Calculated properties

ωB97M-V//ωB97X-D3(BJ) predicts that the gas-phase dissociative ionization e⁻ + c-C4H6F2 → C4H6F⁺ (SMILES F[C]1CCC1) + F + 2 e⁻ (parent molecule: 1,1-difluorocyclobutane) has a thermochemical threshold E_th(0 K) of 12.25 eV.

CCSD(T)//ωB97X-D3(BJ) gives dissociative electron capture by gaseous GeBrI2 to give GeBrI + I⁻ (remark: not checked against measurements) a thermochemical threshold E_th(0 K) of -2.03 eV.

ωB97M-V//ωB97X-D3(BJ) gives the dissociative attachment process e + VOCl → Cl + VO⁻ in the gas phase (remark: not checked against measurements) a thermochemical threshold E_th(0 K) of 3.39 eV.

CCSD(T)//ωB97X-D3(BJ) gives Se⁺ production in the gas phase through e⁻ + SeO → Se⁺ + O + 2e⁻ (remark: not checked against measurements) a thermochemical threshold E_th(0 K) of 13.88 eV.